compound & space group & method & electron density of states mass [m_e] & effective density of conduction states at 300 K [per cm³] & distance to the next conduction band [eV] & hole mass [m_e] & hole density of states mass [m_e] & effective density of valence states at 300 K [per cm³] \\
\hline
trigonal LiBaYBr6 (lithium barium yttrium bromide) & P-31c, no. 163 & r²SCAN+rVV10 & 8.3 & 6e+20 & 0.00 & 4.7 & 11 & 9.3e+20 \\